## CaF2 in Fm-3m, Y on Ca's site next to Y on Ca's site
r2SCAN results
remark: the host may rearrange around Y_Ca–Y_Ca(0); the host may rearrange around Y_Ca(-1)
pairing energy (($\mathrm{Y_{Ca}}$–$\mathrm{Y_{Ca}}$)$^{0}$ formed from $\mathrm{Y_{Ca}}^{-}$ + $\mathrm{Y_{Ca}}^{+}$, isolated defects minus complex): 0.98 eV

## gamma-Li$_{3}$PS$_{4}$(110), terminated by Li over S, Li and S
r2SCAN results
outward displacement of the outermost Li atoms relative to the slab centre: -0.50 Å

## LaAgOS in P4/nmm, Er on La's site, in the growth that favours it most
r²SCAN with HSE06 band edges results
remark: The perfect crystal gains by a distortion that a defect or a carrier set off in another calculation, so it is probably unstable at 0 K, and these numbers are for the undistorted form
E$_{f}$(q = 0, E$_{F}$ = E$_{VBM}$): 0.56 eV

## Bi10Te3 in R-3m, (10-11) surface, ending in Bi over Te, Bi, Bi, Bi, Bi, Te, Bi, Bi and Bi
r²SCAN+rVV10 results
workfunction: 4.20 eV

## FePdTeO$_{6}$(100) in No. 102, terminated by O over 2 O
r2SCAN results
local moment on the iron atoms nearest the surface: 3.52 Bohr magnetons
local moment on the palladium atoms nearest the surface: 0.39 Bohr magnetons

## double perovskite Ba$_{2}$TmNbO$_{6}$, $\mathrm{W_{Nb}}$ defect
HSE06 results
remark: 4f levels left out
(+/0) charge transition level above the VBM: 3.66 eV
(+/0) charge transition level below the CBM: 0.83 eV
(0/−) charge transition level above the VBM: 4.19 eV
(0/−) charge transition level below the CBM: 0.31 eV

## Ta$_{6}$SnSb(110) in No. 200, terminated by a half-occupied layer of SnSb over 2 Ta
r2SCAN results
workfunction: 4.26 eV

## melilite-type Ba$_{2}$MgSi$_{2}$O$_{7}$, $\mathrm{Li_{Mg}}$ defect
r²SCAN with HSE06 band edges results
remark: further charges may be stable
full width at half maximum of the emission band at 300 K for electron capture at charge 0: 0.76 eV

## CoBO$_{3}$ in No. 167, $\mathrm{v_{O}}$ defect
r²SCAN with HSE06 band edges results
unpaired electron count at charge +2: 0.00
unpaired electron count at charge +1: 3
unpaired electron count at charge 0: 2
unpaired electron count at charge -1: 3

## Cr$_{0.762}$Mo$_{0.238}$Si$_{2}$ in No. 180, random-alloy phase
HSE06 results
calculated minimum direct band gap: 1.49 eV
calculated bowing parameter b of the energy gap: -0.09 eV

## U$_{2}$SbN$_{2}$(103) in No. 139, terminated by N over U$_{2}$Sb
r2SCAN results
E$_{surf}$: 0.98 J m-2

## Hg-1212 (Ba$_{2}$CaCu$_{2}$HgO$_{6}$), (001) surface plane, terminated by Hg over O, from the bulk band edges
r2SCAN results
ionization potential (IP): 4.76 eV